We ran r2SCAN+rVV10 on YSiF₇ (Pmmn, #59) and found that its formation energy is -3.82 eV/atom.

We ran DFT-r2SCAN on Ti₂NbMn₄Al (P4/mmm, #123) and found that its theoretical band gap is 0.00 eV.